perovskite CsCaF3
functional: HSE06
computed bandgap: 9.12 eV